Calculated properties

FrFeSn2O6 [Cm] by r2SCAN+U -> maximum magnetic moment on an individual atom 4.02 Bohr magnetons, J_s 0.00 T, min(E_non-FM) − E_FM -2 meV per magnetic atom